Crystal & Case & Theory & Remark & ⁶⁷Zn quadrupolar coupling constant C_Q [MHz] & Asymmetry ηQ of the quadrupole coupling tensor \\
\hline
low-density amorphous InGaZnO4 (5.24 g/cm³) & Zn atom (neighbours O at 1.96, 1.97, 2.15 and 2.44 Å; H at 1.68 Å; nearest metal Zn at 2.50 Å; 1.68 Å from the defect) at interstitial H (charge -1; as H on metal; nearest metals Zn at 1.7 Å, Zn at 1.8 Å, Zn at 2.9 Å, In at 3.0 Å and Ga at 3.6 Å) & HSE06 on r2SCAN geometries & such values missed their lab check; a learned potential made the glass; usually not the lowest form at this charge; includes a lasting rearrangement of the glass & -20.4 & 0.84 \\